| Crystal | Symmetry | System | Theory | Result |
|---|---|---|---|---|
| tetragonal Pd2Zn3 | P4/mmm, #123 | - | PET-OMat-S (machine-learned potential) | bulk modulus 114 GPa |
| PbSi2N4 | I-42d | - | PET-OMat-S (machine-learned potential) | volume 12 Å³/atom |
| rhombohedral LiPd4HgAl2 | R-3m, #166 | - | GGA-PBEsol | volume 15 Å³/atom |
| AlB2N3 | C2/m | - | LDA | volume 10 Å³/atom |
| GeS | - | freestanding sheet, biaxial in-plane strain ε = +1% | HSE06@PBE | ionization energy 5.6 eV |
| orthorhombic Hf3ZrCN3 | Pmm2, #25 | - | PW91 | density of states within about 0.2 eV of the Fermi level 0.290 states/eV per atom |
| hexagonal Pr3RuNi | P6_3/m, #176 | - | GGA-PBE | energy of formation -0.1 eV/atom |
| monoclinic GeCSi2O8 | C2, #5 | - | GGA-PBE | hole mass (harmonic mean over directions) 2.753 m_e |